crystal; case; theory; remark; incorporation energy E_inc (free-gas reference, negative means bound) [eV]
amorphous ZrO2; one N2 molecule, at one cell's lowest site, centred 2.01 Å from the nearest atom of the undisturbed glass, closest contact N to Zr 2.41 Å; rev-vdW-DF2 on r²SCAN+rVV10 geometries; "not checked against measurements; a learned potential made the glass; for the intact gas, which may also react with the glass"; 1.07